DFT results

| Compound | Space group | Method | Result |
|---|---|---|---|
| Ti$_4$W$_2$Ge$_5$ | #72 | r2SCAN meta-GGA | theoretical band-gap energy (incl. SOC) 0.00 eV |
| RaB$_2$C$_2$ | #140 | HSE06 hybrid DFT | theoretical energy band gap 0.4 eV |
| CuAg$_2$Al$_6$ | #71 | r2SCAN meta-GGA | average Bader charge of Cu -3.03 e; average Bader charge of Ag -2.81 e; average Bader charge of Al 1.44 e |
| YbYAgS3 | C2/m | r2SCAN meta-GGA | avg. Im ε$_{inter}$ for λ from 800 to 2500 nm 4.0 |